## HfBi₂BaO₆ [R3]
r²SCAN results
lowest photon energy hν with α ≥ 10 μm⁻¹: 3.494 eV
optical reflectivity at a wavelength of 589 nm: 17.84 %
RI at 589 nm: 2.463
Im(ñ) at 589 nm: 0.000
RI at 193 nm: 2.041
Im(ñ) at 193 nm: 1.438

## NaO₂I [C2/c]
MGGAC results
lowest photon energy hν with α ≥ 10 μm⁻¹: 2.969 eV
optical reflectivity at a wavelength of 589 nm: 16.40 %
RI at 589 nm: 2.358
Im(ñ) at 589 nm: 0.072
RI at 193 nm: 1.838
Im(ñ) at 193 nm: 0.862